Simulation summary

Sc₂S₃ (space group Fddd, #70) by r2SCAN+rVV10 → formation energy from the elements -2.21 eV per atom; vs experiment: formation enthalpy = -1171.5 kJ/mol (298 K)
Fe₃O₂F₄ (space group P4₂/mnm, #136) by DFT (r2SCAN) → density ρ 4.59 g/cc, cohesive energy 4.77 eV per atom, total density of states (TDOS) at EF 0.828 per eV per atom
Ga₂PdSe₄ (space group C2/m, #12) by r2SCAN+rVV10 → net magnetic moment μ 0.00 μB per atom
YF₃ (space group Pm3̄m, #221) by DFT (r2SCAN) → net magnetic moment μ 0.00 μB per atom
rhombohedral HoOF by r2SCAN+rVV10 → cell volume per atom 12.6 Å3/atom
VNa₇O₆ (space group P2₁3, #198), ion: Na, by: vacancy, directions: 1 by a search for hops corrected in HSE06 (with a learned potential, which alone relaxed some or all structures) (remark: here with no correction for the supercell's size) → V_Na hopping barrier E_mig for the easiest percolating pathway at the HSE06 level 0.13 eV
Mg₄B₃H₄O₆F (space group P2₁/c, #14) by r2SCAN+rVV10 → net magnetic moment μ 0.00 μB per atom
FeO (space group Immm, #71), gap: HSE06, wavelength: 589, thickness: 500 by r2SCAN+U with independent particles and HSE06's gap, where absorption reaches 1 per μm (remark: by direct transitions alone, 1.19 eV above the indirect gap) → photon energy at which the absorption coefficient reaches 1 μm⁻¹ 3.26 eV